DFT results

VAu3 (P63/mmc), (0001) surface, 6.9 Å film
functional: r²SCAN
remark: not the ground state
specific surface energy: 1.00 J/m^2

(11-20) Hf4GeC2Bi surface (No. 187), 5.0 Å thin film
functional: HISS
remark: doubtful: it includes the strain energy of another functional's geometry
specific surface energy: 2.02 J/m^2

(11-20) RbNbCl6 surface (No. 166), 9.6 Å thin film
functional: PET-OMAD-S (machine-learned potential)
specific surface energy: 0.02 J/m^2

(100) Hf2CoGe2 surface (No. 127), 12.4 Å thin film
functional: r²SCAN
specific surface energy: 1.79 J/m^2

(110) VPd2Au2 surface (No. 139), 5.9 Å thin film
functional: HSE06
remark: doubtful: it includes the strain energy of another functional's geometry
specific surface energy: 1.45 J/m^2

(110) MoRh4 surface (No. 87), 8.5 Å thin film
functional: r²SCAN
specific surface energy: 2.70 J/m^2

CdSnS2 (P63mc), (11-20) surface, 9.9 Å film
functional: r²SCAN+SOC
remark: doubtful: it includes the strain energy of another functional's geometry
specific surface energy: 0.16 J/m^2

(11-20) BeZn3S2Se2 surface (No. 160), 5.7 Å thin film
functional: r²SCAN+D3(BJ)-ATM
specific surface energy: 0.63 J/m^2

CoSe2 (C2/m), (100) surface, 8.8 Å film
functional: LDA
remark: doubtful: it includes the strain energy of another functional's geometry
specific surface energy: 0.80 J/m^2

RhInBi (F-43m), (110) surface, 16.0 Å film
functional: LDA
remark: doubtful: it includes the strain energy of another functional's geometry
specific surface energy: 0.98 J/m^2

(110) BaSrIn surface (No. 216), 8.6 Å thin film
functional: PBEsol
specific surface energy: 0.45 J/m^2

Zr4TiZn5 (P4/mmm), (110) surface, 9.2 Å film
functional: vdW-DF-cx
remark: doubtful: it includes the strain energy of another functional's geometry
specific surface energy: 2.23 J/m^2

(001) NbNi4P2 surface (No. 136), 3.5 Å thin film
functional: MACE-MPA-0 (machine-learned potential)
specific surface energy: 1.86 J/m^2

(001) Ti5WRu6 surface (No. 71), 19.4 Å thin film
functional: r²SCAN+SOC
remark: doubtful: it includes the strain energy of another functional's geometry
specific surface energy: 2.51 J/m^2

(010) MgOsO4 surface (No. 65), 9.7 Å thin film
functional: SevenNet-0+D3(BJ) (machine-learned potential)
specific surface energy: 0.72 J/m^2

(110) NbPd2 surface (No. 139), 4.7 Å thin film
functional: HSEsol
remark: doubtful: it includes the strain energy of another functional's geometry
specific surface energy: 2.03 J/m^2

(100) ScRhAu2 surface (No. 139), 3.9 Å thin film
functional: PBEsol
specific surface energy: 1.66 J/m^2

(100) TiBi2 surface (No. 70), 5.7 Å thin film
functional: r²SCAN
specific surface energy: 0.54 J/m^2

(010) HfZr2TiN4 surface (No. 12), 6.3 Å thin film
functional: AM05
remark: doubtful: it includes the strain energy of another functional's geometry
specific surface energy: 2.99 J/m^2

(100) Cs2HgSnTe4 surface (No. 121), 13.5 Å thin film
functional: PBEsol
specific surface energy: 0.17 J/m^2

(100) ScFeC2 surface (No. 129), 9.9 Å thin film
functional: HSE06
remark: doubtful: it includes the strain energy of another functional's geometry
specific surface energy: 1.62 J/m^2

(11-20) CoNiCu4 surface (No. 166), 3.8 Å thin film
functional: PBEsol
specific surface energy: 1.43 J/m^2

(110) Y8C4Bi surface (No. 12), 10.4 Å thin film
functional: HSE06
remark: doubtful: it includes the strain energy of another functional's geometry
specific surface energy: 1.18 J/m^2

Ca5RhPd4 (P4/mmm), (110) surface, 9.9 Å film
functional: rev-vdW-DF2
remark: doubtful: it includes the strain energy of another functional's geometry
specific surface energy: 0.98 J/m^2